Simulation summary

According to hybrid DFT (HSE06), Mg on C's site next to O on C's site in C in Fd-3m (charge +1, spin 3/2, about Cs symmetry, nucleus: C with 3 C at 1.49 to 1.50 Å and 1 Mg at 2.35 Å, with the most spin) (remark: the ground state is unsure) has an A_iso(¹³C) of 46.0 MHz, an anisotropic ¹³C HFC A_aniso (A∥ = A_iso + 2A_aniso) of 25.3 MHz, an integrated spin magnetization in the atom's Voronoi volume of 0.646 electrons, a s-orbital spin population in the atom's PAW sphere of 0.033 electrons and a p-orbital spin population in the atom's PAW sphere of 0.413 electrons.